First-principles data

gallium nitride (GaN), B_Ga-Li_i complex, charge +1, atom: Li with 5 N at 1.87 to 2.29 Å, 1 B at 2.11 Å and 5 Ga at 2.25 to 2.54 Å, part of the defect; r2SCAN ΔSCF (remark: such values missed their lab check, which had only other elements); core-level Li 1s binding-energy shift (relative to Li on Ga's site at charge -2): 3.76 eV; initial-state part of the Li 1s shift (relative to Li on Ga's site at charge -2): 4.19 eV; final-state (screening) part of the Li 1s shift (relative to Li on Ga's site at charge -2): -0.43 eV